Task: estimate the DFT (PBEsol) result for Ni1 Ru1 Si2 (P2₁, No. 4) (under uniaxial strain of +1% in the [010] direction).
Answer: strain energy Es 0.785 meV per atom and uniaxial tensile stress (negative in compression) 2.190 GPa

Q: What does DFT (PBEsol) give for CaZnO2 (P-4m2) (+1.5% biaxial strain in the (001) plane)?
A: The strain energy Es is 3.118 meV per atom and the mean in-plane stress (negative in compression) is 2.824 GPa.

Task: estimate the r2SCAN+D4 result for K5 Rb1 S6 (Amm2, No. 38) ((100)-plane biaxial strain: -3%).
Answer: strain energy Es 6.622 meV per atom and mean in-plane stress (negative in compression) -1.133 GPa

Task: estimate the r2SCAN+D3(BJ) result for S3 Se1 Ti1 Zr1 (P3m1, No. 156) (+3.6% shear deformation between [11̄00] and [0001]).
Answer: strain energy Es 1.154 meV per atom and shear stress component 0.484 GPa

Task: estimate the PET-MAD-S 1.6+D3(BJ) (machine-learned potential) result for zinc-blende cadmium(II) sulfide ((111)-plane biaxial strain: -0.75%).
Answer: strain energy Es 0.651 meV per atom and mean in-plane stress (negative in compression) -0.613 GPa

Q: What does PET-OMat-S (machine-learned potential) give for Al6 Ni2 Pt1 Rh3 (P4mm, No. 99) ((001)-plane biaxial strain: -0.75%)?
A: The strain energy Es is 0.705 meV per atom and the mean in-plane stress (negative in compression) is -1.171 GPa.

Task: estimate the rigid-ion Morse (force field) result for O8 Si3 Ti1 (R3m, No. 160) (+2.25% shear deformation between [0001] and [11̄00]).
Answer: strain energy Es -0.149 meV per atom and shear stress component 0.891 GPa

Task: estimate the PET-OMat-S (machine-learned potential) result for Ge1 N4 Si2 (P2₁/m, No. 11) (uniaxial [010] strain of +2%, laterally clamped).
Answer: strain energy Es 6.521 meV per atom and uniaxial tensile stress (negative in compression) 8.942 GPa